Computed values

Q: What does r2SCAN give for the (100) monoclinic Ag2InAlTe4 surface (space group Pc)?
A: The surface formation energy is 0.27 J m-2.

Q: What does r2SCAN give for monoclinic TlPuO4 (space group P21/c)?
A: The maximum magnetic moment on an individual atom is 0.98 Bohr magnetons, the magnetization is 0.00 T and the energy of the lowest non-ferromagnetic order relative to the ferromagnetic state is -7 meV per magnetic atom.